Computed values

| crystal | symmetry | method | result |
|---|---|---|---|
| Ni<sub>2</sub>TiGa | P6<sub>3</sub>/mmc, hexagonal | r2SCAN meta-GGA | colour CIELAB (L*) 80; colour CIELAB (a*) -1; colour CIELAB (b*) 2; colour CIELAB (C*) 2 |
| Mg<sub>5</sub>ZnIn<sub>6</sub> | Immm, orthorhombic | r2SCAN meta-GGA | absorption of a small sphere in water (400 to 700 nm) 5.0 μm²/μm³; absorption of a small sphere in water (700 to 1350 nm) 2.0 μm²/μm³ |
| Zr<sub>5</sub>NbC<sub>6</sub> | C2/m, monoclinic | r2SCAN meta-GGA | mean Bader basin volume (Zr) 11.4 Å³; mean Bader basin volume (Nb) 11.5 Å³; mean Bader basin volume (C) 14.0 Å³ |
| Rb4Mg3VF12 | Im-3m | r²SCAN+U | energy above hull 1 meV/atom; density 4.21 g/cm³ |